crystal & space group & method & remark & formation energy referenced to the C2/m phases of HgTcF$_6$ and HgMnF$_6$ [meV per atom] \\
\hline
mercury manganese technetium fluoride (Hg$_2$MnTcF$_{12}$) & #12 & DFT (LDA) & doubtful: it includes the strain energy of another functional's geometry & 4.049 \\